Simulation summary

Within r2SCAN+rVV10, a surface Mo atom (bonded to O and 10 Mo, and to O of the adsorbate; 1.1 Å below the adsorbate-free surface's top heavy atom; one of 3 alike) beside intact adsorbed RuO4 on Mo(110), with half a layer of O in threefold hollows (2×1) (coverage 0.89 per nm²) (remark: partly dissociated, with a bond stretched by over 18%; at best metastable, as a reacted form is lower; a bond of the surface opens) is found to have a d(Mo–O) of 2.04 Å, a minimum bond distance r<sub>min</sub>(Mo–Mo) of 2.61 Å, an upper end of the Mo–Mo bond-length range of 3.24 Å and a Mo–O(ads) bond length of 2.25 Å.